Calculated properties

compound, symmetry, system, theory, calculated Eg (direct) [eV]
orthorhombic In2TaAsO8, Cmmm, at the lattice parameters of Ga2TaAsO8, HSE06, 3.783